Computed values

amorphous InGaZnO4 of low density (5.24 g/cm³), In atom (bonded to 6 O; 2.62 Å from the defect) at interstitial H (charge +1; as a hydroxyl; nearest metals In at 2.6 Å, In at 2.6 Å, In at 2.9 Å, Ga at 3.1 Å and In at 3.1 Å)
functional: HSE06 on r2SCAN geometries
remark: such values missed their lab check, which had only other elements; a learned potential made the glass
¹¹⁵In C_Q: -107 MHz